amorphous ZnSnO3, reaction Sn-O + H2 → Sn-H + H-O of one molecule with one Sn-O bond, at one 1.96 Å bond picked for a low transition state, with the attacked Sn bonded to 5 O, and the leaving O to 2 Zn and 1 Sn at angles of 104° and 124° to the bond, with the molecule beside it, before it reacts by r2SCAN+rVV10 (remark: a learned potential made the glass) → atoms-in-molecules (AIM) charge on the Sn undergoing attack 2.48 e, Bader charge of the leaving oxygen -1.23 e, partial charge (Bader) on the attacking H of the molecule -0.09 e, Bader charge on the transferred H atom 0.07 e